AM05 run on ZrV3Ru4 (space group Im-3m) (remark: doubtful: it includes the strain energy of another functional's geometry) finished: mixing enthalpy with respect to Pm-3m VRu and Pm-3m ZrRu = 90.64 meV atom⁻¹